Simulation summary

DFT-HSE06 predicts that interstitial O next to interstitial O in alpha-quartz SiO2 (P3221) (in its lowest form at each charge) (remark: the supercell may bias an open shell's anisotropy; depends on the cell's size; not checked against measurements) has a slope of the formation energy with tensile biaxial strain in the (001) plane (charge 0) of -165 meV/%, a slope of the formation energy with tensile strain under uniaxial stress along [100] (charge 0, minimum over orientations) of -106 meV/% and a slope of the formation energy with tensile strain under uniaxial stress along [100] (charge 0, maximum over orientations) of -48 meV/%.
DD-r2SCAN predicts that C on O's site next to C on O's site in HfO2 (Pca21) (in its lowest form at each charge) (remark: the supercell may bias an open shell's anisotropy; not checked against measurements) has a slope of the formation energy with tensile biaxial strain in the (001) plane (charge +1, Fermi level at the valence band top) of -347 meV/% and a slope of the formation energy with tensile strain under uniaxial stress along [100] (charge +1, Fermi level at the valence band top) of -140 meV/%.